DFT results

compound & symmetry & functional & ratio of bulk modulus to shear modulus & longitudinal wave velocity [km s⁻¹] & vt [km s⁻¹] & mean acoustic wave velocity [km s⁻¹] & θ_Debye [K] & κ_min [W/(m·K)] \\
\hline
orthorhombic Sr3V2H2O5 & No. 71 & r²SCAN & 1.51 & 6.82 & 4.05 & 4.48 & 578 & 1.6 \\